DFT results

* reaction Ti(N(CH3)2)2N* → Ti(N(CH3)2)2* + N* on N/Ti-terminated TiN(100): RPBE//rev-vdW-DF2 (remark: the program warned about an electronic state) forward activation barrier from the adsorbed reactant 3.17 eV
* polar orthorhombic (Pca21) ZrO2 with Zn on 9.38% of the cation sites and compensating vacancies on 4.69% of the O sites, cell relaxed to zero stress, single Zr29Zn3O61 SQS, lowest-energy polarization inversion path found with no imposed uniformity, 32 f.u.: r2SCAN+rVV10 V/N_cation at the transition state 33.95 Å³, computed band gap (at the transition state) 3.7 eV